In2Al5GaAs8 [Imm2] was studied in vdW-DF-C09 (remark: doubtful: it includes the strain energy of another functional's geometry), where its energy of mixing from InGa3As4 and InAl3As4 in the Amm2 structure equals 0.927 meV/atom.